DFT results

We ran HSE06 on substitutional Se on the S site (next to 5 Pb and 1 Sn) in SnPb₆S₇ in R3̄ (dopant: Se, 7.14%) (remark: doubtful: the cells may differ in a second way, such as a distortion that only some of them made, so their differences needn't come from the stated change) and found that its cell parameter a is 11.15 Å, its cell parameter along the c axis is 10.40 Å and its relative change in volume per atom is 1.342 %.